DFT results

germanium, bismuth–carbon complex (Bi_Ge–C_Ge), at the measured lattice, charge -1, atom: Ge with 1 C at 1.98 Å and 3 Ge at 2.43 to 2.52 Å, 2.0 Å from the defect by r2SCAN meta-GGA => ground-state partial charge on germanium from Bader analysis 0.41 e, defect-induced change in the Bader charge on germanium 0.41 e
zinc-blende Si0.5Ge0.5, ruthenium dopant on a silicon site, ordered alloy, q = 0 by r2SCAN meta-GGA (remark: metastable, as the same atoms form a lower defect) => average partial charge from Bader analysis of 4 germanium atoms 2.4 Å away from the defect center -0.14 e, average partial charge from Bader analysis of 12 silicon atoms 3.9 Å away from the defect center 0.33 e